compound, space group, functional, E_f [eV atom⁻¹]
ZnGa6SnN8, P-42m, DFT (PBEsol), -0.41